| Formula | Case | Theory | Remark | Result |
|---|---|---|---|---|
| an isolated pair of neutral Kr and I atoms | lowest electronic state found, head-on collision, by centre-of-mass energy | scalar-relativistic r²SCAN | not checked against measurements | distance of closest approach (at 1 eV) 2.571 Å; distance of closest approach (at 3 eV) 2.279 Å; distance of closest approach (at 10 eV) 1.926 Å; distance of closest approach (at 30 eV) 1.590 Å; distance of closest approach (at 100 eV) 1.245 Å; distance of closest approach (at 300 eV) 0.951 Å |
| pair of neutral Sn and Os atoms in vacuum | lowest electronic state found, head-on collision, by centre-of-mass energy | scalar-relativistic PBE0 | not checked against measurements; lacks spin-orbit coupling, which matters here | distance of closest approach (at 1 eV) 1.954 Å; distance of closest approach (at 3 eV) 1.887 Å; distance of closest approach (at 10 eV) 1.736 Å; distance of closest approach (at 30 eV) 1.522 Å; distance of closest approach (at 100 eV) 1.245 Å |